{"compound": "ClIRb", "space_group": "Cmcm", "method": "PBEsol", "remark": "doubtful: the cell and its end members may not have kept one structure", "mixing energy relative to RbCl2 and RbI2 in the I4/mmm structure [meV per atom]": -9.897}
{"compound": "Cl7IRb4", "space_group": "Amm2", "method": "LDA", "remark": "doubtful: the cell and its end members may not have kept one structure", "mixing energy relative to RbCl2 and RbI2 in the I4/mmm structure [meV per atom]": 44.39}